DFT results

Crystal, Case, Theory, Remark, Result
"Si(100)-(2×1), with one F on each dimer atom", "etch step (*Ge)(*Si)(*SiF)SiF + HF(g) → (*Ge)(*Si)SiF2 + *SiHF (HF breaking the Si-Si dimer bond; Ge in place of one of the site's Si neighbours), 1.18 nm² cell", transition-state theory on r2SCAN+rVV10, this method missed its lab check on barriers, "log10 of the rate of crossing the barrier in s⁻¹ (from the gas at 1 Torr, per free site, 25 °C) -15.7; log10 of the rate of crossing the barrier in s⁻¹ (from the gas at 1 Torr, per free site, 250 °C) -7.6; log10 of the rate of crossing the barrier in s⁻¹ (from the gas at 1 Torr, per free site, 600 °C) -3.2; log10 of the rate constant of crossing the barrier in s⁻¹ (from the adsorbed state, 25 °C) -12.7; log10 of the rate constant of crossing the barrier in s⁻¹ (from the adsorbed state, 250 °C) -1.9; log10 of the rate constant of crossing the barrier in s⁻¹ (from the adsorbed state, 600 °C) 3.9"
a-SiO₂ with 4.1 Si-CH₃ groups/nm², "etch step (*O)3Si(CH3) + H2O(g) → (*O)3Si(OH) + CH4(g) (H2O replacing CH3), scission of the 1.84 Å bond at the Si with starting bonds Si-O 1.61, 1.64, 1.66 Å and Si-C 1.84 Å, in-plane cell area 1.45 nm²", transition-state theory on RPBE//r2SCAN+rVV10, r2SCAN+rVV10 missed its lab check on barriers; may include the release of crowding strain; one patch of a glass that a learned potential made; one site of one small amorphous model, "log10 of the rate of crossing the barrier in s⁻¹ (from the gas at 1 Torr, per free site, 25 °C) -33.3; log10 of the rate of crossing the barrier in s⁻¹ (from the gas at 1 Torr, per free site, 250 °C) -18.2; log10 of the rate of crossing the barrier in s⁻¹ (from the gas at 1 Torr, per free site, 600 °C) -9.9"
adsorbate-free Si-terminated Ge(001) surface with 2×1 periodicity, "reaction Si2H6(g) → SiH3* + SiH3* (dissociative adsorption; the two halves go to the two atoms of one dimer) at whichever two nearby dimer atoms give the lowest path (bare Si and bare Si), 2.56 nm² surface cell", transition-state theory on rev-vdW-DF2//r2SCAN+rVV10, r2SCAN+rVV10 missed its lab check on barriers; a lower path may exist, "log10 of the rate of crossing the barrier in s⁻¹ (from the gas at 1 Torr, per free site, 300 °C) 0.1; log10 of the rate of crossing the barrier in s⁻¹ (from the gas at 1 Torr, per free site, 400 °C) 0.3; log10 of the rate of crossing the barrier in s⁻¹ (from the gas at 1 Torr, per free site, 500 °C) 0.5; log10 of the rate constant of crossing the barrier in s⁻¹ (from the adsorbed state, 300 °C) 6.5; log10 of the rate constant of crossing the barrier in s⁻¹ (from the adsorbed state, 400 °C) 7.3; log10 of the rate constant of crossing the barrier in s⁻¹ (from the adsorbed state, 500 °C) 8.0"
β-Si₃N₄(0001) surface with 6.0 Cl atoms and 6.0 NH groups per nm², "etch step (*N)2(*NH)SiCl + H2O(g) → (*N)2(*NH)Si(OH) + HCl(g) (H2O replacing Cl), 1.50 nm² surface cell", transition-state theory on HSE06-D3(BJ)//r2SCAN+rVV10, r2SCAN+rVV10 missed its lab check on barriers, "log10 of the rate of crossing the barrier in s⁻¹ (from the gas at 1 Torr, per free site, 25 °C) -20.7; log10 of the rate of crossing the barrier in s⁻¹ (from the gas at 1 Torr, per free site, 250 °C) -11.1; log10 of the rate of crossing the barrier in s⁻¹ (from the gas at 1 Torr, per free site, 600 °C) -5.9; log10 of the rate constant of crossing the barrier in s⁻¹ (from the adsorbed state, 25 °C) -14.3"
(100) surface of HfF₄, "ligand transfer F* + GeCl4 → Cl* + GeFCl3, which hands Cl to a top Hf atom (originally bonded to 6 F), 1.52 nm² surface cell", transition-state theory on rev-vdW-DF2//r2SCAN+rVV10, r2SCAN+rVV10 missed its lab check on barriers; the products lie above the transition state, "log10 of the rate of crossing the barrier in s⁻¹ (from the gas at 1 Torr, per free site, 150 °C) -3.4; log10 of the rate of crossing the barrier in s⁻¹ (from the gas at 1 Torr, per free site, 250 °C) -2.8; log10 of the rate of crossing the barrier in s⁻¹ (from the gas at 1 Torr, per free site, 350 °C) -2.3; log10 of the rate constant of crossing the barrier in s⁻¹ (from the adsorbed state, 150 °C) 4.3; log10 of the rate constant of crossing the barrier in s⁻¹ (from the adsorbed state, 250 °C) 5.7; log10 of the rate constant of crossing the barrier in s⁻¹ (from the adsorbed state, 350 °C) 6.7"
Cl-covered Ge(110), "reaction GeH4(g) + Cl* → H* + GeH3Cl(g) (exchange with a surface group; the two bonds swap partners) at a surface Ge atom, 1.36 nm² cell", transition-state theory on r2SCAN+rVV10, not checked against measurements; includes the strain of a crowded layer, "log10 of the rate of crossing the barrier in s⁻¹ (from the gas at 1 Torr, per free site, 300 °C) -12.7; log10 of the rate of crossing the barrier in s⁻¹ (from the gas at 1 Torr, per free site, 400 °C) -10.4; log10 of the rate of crossing the barrier in s⁻¹ (from the gas at 1 Torr, per free site, 500 °C) -8.7; log10 of the rate constant of crossing the barrier in s⁻¹ (from the adsorbed state, 300 °C) -5.8; log10 of the rate constant of crossing the barrier in s⁻¹ (from the adsorbed state, 400 °C) -3.4"
pristine wurtzite ZnO(10-10), "etch step CHF3(g) → CHF2 (on 1 O) + F (on 2 Zn) (CHF3 breaking its C-F bond), 1.34 nm² surface cell", transition-state theory on RPBE//r2SCAN+rVV10, not checked against measurements; a lower path may exist, "log10 of the rate of crossing the barrier in s⁻¹ (from the gas at 1 Torr, per free site, 25 °C) -34.2; log10 of the rate of crossing the barrier in s⁻¹ (from the gas at 1 Torr, per free site, 250 °C) -18.6; log10 of the rate of crossing the barrier in s⁻¹ (from the gas at 1 Torr, per free site, 600 °C) -10.1"
amorphous InGaZnO₄ with 6.9×10¹⁴ OH/cm², "reaction O-TaCl4* + H2O → O-TaCl3(OH)* + HCl (co-reactant's ligand exchange; following O-H* + TaCl5 → O-TaCl4* + HCl; the grafted Ta is bonded to one O and one OH of the surface), 1.16 nm² surface cell", transition-state theory on rev-vdW-DF2//r2SCAN+rVV10, r2SCAN+rVV10 missed its lab check on barriers; a higher saddle may lie on the way; one patch of a glass that a learned potential made, "log10 of the rate of crossing the barrier in s⁻¹ (from the gas at 1 Torr, per free site, 200 °C) 0.0; log10 of the rate of crossing the barrier in s⁻¹ (from the gas at 1 Torr, per free site, 300 °C) 0.4; log10 of the rate of crossing the barrier in s⁻¹ (from the gas at 1 Torr, per free site, 400 °C) 0.8"
bare alpha-MoO₃(010), "ligand transfer O* + TiF4 → O-TiF3* + F*, which hands F to a top Mo atom (originally bonded to 6 O), 1.29 nm² surface cell", transition-state theory on ωB97M-V//r2SCAN+rVV10, not checked against measurements; a lower path may exist; the slab may be too thin, "log10 of the rate of crossing the barrier in s⁻¹ (from the gas at 1 Torr, per free site, 150 °C) -7.6; log10 of the rate of crossing the barrier in s⁻¹ (from the gas at 1 Torr, per free site, 250 °C) -5.9; log10 of the rate of crossing the barrier in s⁻¹ (from the gas at 1 Torr, per free site, 350 °C) -4.8; log10 of the rate constant of crossing the barrier in s⁻¹ (from the adsorbed state, 150 °C) -1.2; log10 of the rate constant of crossing the barrier in s⁻¹ (from the adsorbed state, 250 °C) 1.3; log10 of the rate constant of crossing the barrier in s⁻¹ (from the adsorbed state, 350 °C) 3.1"
"fluorinated beta-Ga₂O₃(010), 11.6 F/nm²", "ligand transfer F* + SiCl4 → Cl* + SiFCl3, which hands Cl to a top Ga atom (originally bonded to 3 F and 2 O; already with 1 Cl in place of as many F), 1.37 nm² surface cell", transition-state theory on HSE06-D3(BJ)//r2SCAN+rVV10, "r2SCAN+rVV10 missed its lab check on barriers; a lower path may exist; the surface is metastable, as it has a lower form", "log10 of the rate of crossing the barrier in s⁻¹ (from the gas at 1 Torr, per free site, 150 °C) -8.0; log10 of the rate of crossing the barrier in s⁻¹ (from the gas at 1 Torr, per free site, 250 °C) -6.2; log10 of the rate of crossing the barrier in s⁻¹ (from the gas at 1 Torr, per free site, 350 °C) -5.0; log10 of the rate constant of crossing the barrier in s⁻¹ (from the adsorbed state, 150 °C) -3.4; log10 of the rate constant of crossing the barrier in s⁻¹ (from the adsorbed state, 250 °C) -0.3; log10 of the rate constant of crossing the barrier in s⁻¹ (from the adsorbed state, 350 °C) 1.8"
"α-phase Al₂O₃(0001) surface after hydroxylation, with an areal density of bridging OH of 15.3 nm⁻²", "reaction O-H* + Si2Cl6 → O-Si(SiCl3)Cl2* + HCl (first ligand exchange; SiCl3 = trichlorosilyl), 1.37 nm² surface cell", transition-state theory on HSE06-D3(BJ)//r2SCAN+rVV10, r2SCAN+rVV10 missed its lab check on barriers, "log10 of the rate of crossing the barrier in s⁻¹ (from the gas at 1 Torr, per free site, 100 °C) -1.1; log10 of the rate of crossing the barrier in s⁻¹ (from the gas at 1 Torr, per free site, 200 °C) -0.9; log10 of the rate of crossing the barrier in s⁻¹ (from the gas at 1 Torr, per free site, 300 °C) -0.7; log10 of the rate of crossing the barrier in s⁻¹ (from the gas at 1 Torr, per free site, 400 °C) -0.5"
"H-passivated Si(001)-2×1, except at the reaction site, with a single subsurface Sn atom just below that site", "reaction SiHCl3(g) → SiHCl2* + Cl* (dissociative adsorption) at the two atoms of one dimer (bare Si and bare Si), 2.36 nm² surface cell", transition-state theory on RPBE//r2SCAN+rVV10, r2SCAN+rVV10 missed its lab check on barriers, "log10 of the rate of crossing the barrier in s⁻¹ (from the gas at 1 Torr, per free site, 400 °C) -2.8; log10 of the rate of crossing the barrier in s⁻¹ (from the gas at 1 Torr, per free site, 600 °C) -1.8; log10 of the rate of crossing the barrier in s⁻¹ (from the gas at 1 Torr, per free site, 800 °C) -1.2; log10 of the rate of crossing the barrier in s⁻¹ (from the gas at 1 Torr, per free site, 1000 °C) -0.7"
(01-12) surface of InF₃, "ligand transfer F* + GeCl4 → Cl* + GeFCl3, which hands Cl to a top In atom (originally bonded to 6 F), 1.17 nm² surface cell", transition-state theory on r2SCAN+rVV10, this method missed its lab check on barriers, "log10 of the rate of crossing the barrier in s⁻¹ (from the gas at 1 Torr, per free site, 150 °C) 3.2; log10 of the rate of crossing the barrier in s⁻¹ (from the gas at 1 Torr, per free site, 250 °C) 2.8; log10 of the rate of crossing the barrier in s⁻¹ (from the gas at 1 Torr, per free site, 350 °C) 2.5; log10 of the rate constant of crossing the barrier in s⁻¹ (from the adsorbed state, 150 °C) 9.0; log10 of the rate constant of crossing the barrier in s⁻¹ (from the adsorbed state, 250 °C) 9.7; log10 of the rate constant of crossing the barrier in s⁻¹ (from the adsorbed state, 350 °C) 10.2"
fluorinated m-HfO₂(-111) with 18.3 F/nm², "ligand transfer F* + Zn(CH3)2 → CH3* + ZnF(CH3), which hands CH3 to a top Hf atom (originally bonded to 5 F and 3 O), 1.31 nm² surface cell", transition-state theory on r2SCAN+rVV10, "this method missed its lab check on barriers; a lower path may exist; the products lie above the transition state; the starting site has a lower form; the surface is metastable, as it has a lower form", "log10 of the rate of crossing the barrier in s⁻¹ (from the gas at 1 Torr, per free site, 150 °C) -3.2; log10 of the rate of crossing the barrier in s⁻¹ (from the gas at 1 Torr, per free site, 250 °C) -2.4; log10 of the rate of crossing the barrier in s⁻¹ (from the gas at 1 Torr, per free site, 350 °C) -1.8; log10 of the rate constant of crossing the barrier in s⁻¹ (from the adsorbed state, 150 °C) 2.7; log10 of the rate constant of crossing the barrier in s⁻¹ (from the adsorbed state, 250 °C) 4.4; log10 of the rate constant of crossing the barrier in s⁻¹ (from the adsorbed state, 350 °C) 5.5"
bare (100)-oriented MgO substrate, "etch step CH2F2(g) → CH2F (on 1 Mg and 1 O) + F (on 1 Mg) (CH2F2 breaking its C-F bond), 1.41 nm² surface cell", transition-state theory on HSE06-D3(BJ)//r2SCAN+rVV10, not checked against measurements, "log10 of the rate of crossing the barrier in s⁻¹ (from the gas at 1 Torr, per free site, 25 °C) -35.7; log10 of the rate of crossing the barrier in s⁻¹ (from the gas at 1 Torr, per free site, 250 °C) -19.6; log10 of the rate of crossing the barrier in s⁻¹ (from the gas at 1 Torr, per free site, 600 °C) -10.8; log10 of the rate constant of crossing the barrier in s⁻¹ (from the adsorbed state, 25 °C) -30.4; log10 of the rate constant of crossing the barrier in s⁻¹ (from the adsorbed state, 250 °C) -12.1; log10 of the rate constant of crossing the barrier in s⁻¹ (from the adsorbed state, 600 °C) -2.3"
clean Si(001)-2×1 with one C atom just underneath the site, "reaction SiH3CH3(g) → SiH2CH3* + H* (dissociative adsorption) at the two atoms of one dimer (bare Si and bare Si), 2.36 nm² surface cell", transition-state theory on HSE06-D3(BJ)//r2SCAN+rVV10, r2SCAN+rVV10 missed its lab check on barriers, "log10 of the rate of crossing the barrier in s⁻¹ (from the gas at 1 Torr, per free site, 400 °C) 4.5; log10 of the rate of crossing the barrier in s⁻¹ (from the gas at 1 Torr, per free site, 600 °C) 3.9; log10 of the rate of crossing the barrier in s⁻¹ (from the gas at 1 Torr, per free site, 800 °C) 3.6; log10 of the rate of crossing the barrier in s⁻¹ (from the gas at 1 Torr, per free site, 1000 °C) 3.4; log10 of the rate constant of crossing the barrier in s⁻¹ (from the adsorbed state, 400 °C) 9.5; log10 of the rate constant of crossing the barrier in s⁻¹ (from the adsorbed state, 600 °C) 10.0"